r2SCAN gives MoGeSi [Cm] a density of electronic states g(E) within roughly 0.2 eV on either side of the Fermi level of 0.085 states/eV per atom.
PBEsol gives Ti [Fm-3m] a density of electronic states g(E) within roughly 0.2 eV on either side of the Fermi level of 1.644 states/eV per atom, a mean Fermi velocity ⟨vF⟩ of 3.566 10⁵ m/s, a polycrystalline shear modulus in the Voigt-Reuss-Hill approximation of 37.45 GPa, an E_VRH of 101.3 GPa, an elastic stiffness coefficient c11 of 139.0 GPa and an elastic stiffness coefficient c12 of 101.7 GPa. In experiments on Ti (P63/mmc), the shear modulus is 42 GPa (293 K) and the Young's modulus is 106 GPa (99.8-99.9% pure).
revPBE gives MnMoSi2 [P21] a density of electronic states g(E) within roughly 0.2 eV on either side of the Fermi level of 0.752 states/eV per atom, a spin polarization P close to the Fermi level of -1.90 % and a maximum local spin moment of 1.852 μ_B.
PBEsol gives ZrIrSi2 [Pmc21] (remark: doubtful: the average over energy may be far from the value at the Fermi level itself, and can even change the other way) a density of electronic states g(E) within roughly 0.2 eV on either side of the Fermi level of 0.504 states/eV per atom.
LDA predicts that V2CSi [R-3m] (remark: doubtful: the average over energy may be far from the value at the Fermi level itself, and can even change the other way) has a density of electronic states g(E) within roughly 0.2 eV on either side of the Fermi level of 0.987 states/eV per atom.
PBEsol gives InB2Sb3 [P3m1] (at 1.5 GPa) a density of electronic states g(E) within roughly 0.2 eV on either side of the Fermi level of 0.354 states/eV per atom.
WC gives CuGaO2 [R3m] (at 6 GPa) a density of electronic states g(E) within roughly 0.2 eV on either side of the Fermi level of 0.335 states/eV per atom and a mean Fermi velocity ⟨vF⟩ of 1.931 10⁵ m/s.
PBE+D3(BJ) predicts that WVSe4 [P-6m2] (uniaxial strain ε = -1.5% along [1-100]) has a density of electronic states g(E) within roughly 0.2 eV on either side of the Fermi level of 0.263 states/eV per atom, a spin polarization P close to the Fermi level of -25.19 %, a maximum local spin moment of 0.829 μ_B, an elastic strain energy of 2.347 meV atom⁻¹ and a σ (uniaxial, tension positive) of -2.503 GPa.
PBEsol gives Ge7C3 [Imm2] (remark: doubtful) a density of electronic states g(E) within roughly 0.2 eV on either side of the Fermi level of 0.065 states/eV per atom.
revPBE predicts that Fe3Co4Ni [Amm2] has a density of electronic states g(E) within roughly 0.2 eV on either side of the Fermi level of 0.913 states/eV per atom, a spin polarization P close to the Fermi level of -62.06 % and a maximum local spin moment of 2.543 μ_B.
r2SCAN gives nickel monosilicide [Pmmn] a density of electronic states g(E) within roughly 0.2 eV on either side of the Fermi level of 0.258 states/eV per atom and a mean Fermi velocity ⟨vF⟩ of 6.063 10⁵ m/s.
PBEsol predicts that HfWN2 [P-6m2] ((0001) in-plane biaxial strain of +4.5%, no out-of-plane cell relaxation) has a density of electronic states g(E) within roughly 0.2 eV on either side of the Fermi level of 0.396 states/eV per atom, a mean Fermi velocity ⟨vF⟩ of 2.977 10⁵ m/s, an elastic strain energy of 92.76 meV atom⁻¹ and a mean in-plane stress (negative in compression) of 28.07 GPa.
PBE predicts that TiPt2NiSi4 [Pm] (uniaxial strain ε = -2% along [010]) has a density of electronic states g(E) within roughly 0.2 eV on either side of the Fermi level of 0.583 states/eV per atom, an elastic strain energy of 1.853 meV atom⁻¹ and a σ (uniaxial, tension positive) of -1.861 GPa.
PBE predicts that Mo2NbCN2 [P3m1] (in the unit cell of Ta2NbCN2) has a density of electronic states g(E) within roughly 0.2 eV on either side of the Fermi level of 0.353 states/eV per atom, a polarization-averaged intraband plasma energy of 3.609 eV, a ħω_p,ab of 4.036 eV, an intraband plasma energy for polarisation parallel to the c axis of 2.548 eV, a (ρλ)_avg over directions of 15.23 10⁻¹⁶ Ω m² and a (ρλ)_ab of 12.80 10⁻¹⁶ Ω m².
r2SCAN predicts that a sheet of VNbS4 has a density of electronic states g(E) within roughly 0.2 eV on either side of the Fermi level of 0.835 states/eV per atom.
PBEsol gives Zr2Co2In [P4/mbm] (uniaxial strain ε = -1.5% along [100]) (remark: doubtful: the k-mesh, or the interpolation on it, may be too coarse) a density of electronic states g(E) within roughly 0.2 eV on either side of the Fermi level of 0.909 states/eV per atom.